First-principles data

Sr2Ag2In, (101) slab, about 9 Å thick, orientation given in the ordered crystal's axes, with calcium in place of the outermost strontium by HSE06 => calculated bandgap energy 0.00 eV
W2As3 in C2/m, no. 12, W-site Ni (NiW) (6-fold site), site fraction 1/12 by r2SCAN+rVV10 (remark: doubtful: it includes the strain energy of another functional's geometry) => substitutional energy 0.59 eV
Sr2FeAlO6 in P4/mmm, no. 123 by HISS => maximum atom-resolved spin moment 3.252 Bohr magnetons
Ag2HgSnTe4 in I-42m, Li substituting for Hg, 1 in 4 by LDA (remark: doubtful: it includes the strain energy of another functional's geometry) => substitutional energy -1.06 eV
Ba3NF3 in P21/m, (010) surface, 4.0 Å film by PBEsol => specific surface energy 0.40 J/m2
YPdTl in P31m, no. 157, Tl-site Sn (SnTl), site fraction 1/9 by r2SCAN+D3(BJ)-ATM => substitutional energy -0.91 eV
(1 1 0) AgCu2Al surface in P4mm, no. 99, 8.7 Å thick film by PBEsol (remark: doubtful: the cells may differ in a second way, such as a distortion that only some of them made, so their differences needn't come from the stated change) => specific surface energy 1.27 J/m2
ordered TaW0.5Mo0.5 in P4mm, no. 99 by r2SCAN => lattice parameter a 3.207 angstrom, unit cell dimension c 6.540 angstrom, ρ 15.84 g/cm^3, average nearest-neighbor distance 2.769 angstrom, minimum interatomic distance 2.740 angstrom
Sr3Ta2TiO9 in P-3m1, no. 164, neutral vacancy on the Ta sublattice (VTa), 30-atom host supercell, chemical potentials taken from the elemental phases by HSE06 (remark: doubtful: it includes the strain energy of another functional's geometry) => E_f 4.92 eV
ordered Sc2S2.5Se0.5 in C2/m, no. 12 by N12-SX => calculated min. direct gap 1.033 eV
ordered Sc3Ga0.25Al0.75 in P4/mmm, no. 123, neutral vacancy on the Sc sublattice (VSc) (site 4 of 5), 32-atom host supercell, chemical potentials taken from the elemental phases by HSE06 (remark: doubtful: it includes the strain energy of another functional's geometry) => E_f 1.11 eV
(10-10) Ca2Pd6As3 surface in P-62m, no. 189, 18.9 Å thick film by rev-vdW-DF2 (remark: doubtful: it includes the strain energy of another functional's geometry) => specific surface energy 1.06 J/m2
ordered WSe1.5Te0.5 in Pmm2, no. 25, neutral vacancy on the W sublattice (VW) (site 4 of 4), simulation box of 24 atoms by r2SCAN+rVV10 => calculated E_LUMO − E_HOMO 0.000 eV
Sc5PSe4 in I4/m, no. 87, Se-site I (ISe), site fraction 1/12 by LDA => D(E) averaged from about 0.4 eV below to about 0.4 eV above EF 0.535 states/eV per atom
(1 0 0) FeIr2Rh surface in I-4m2, no. 119, 5.6 Å thick film by BEEF-vdW => net magnetic moment μ 0.91 μ_B/atom
Au3In4 in I-43d, neutral In-on-Au antisite, 28-atom cell by HSE06 => D(E) averaged from about 0.4 eV below to about 0.4 eV above EF 0.299 states/eV per atom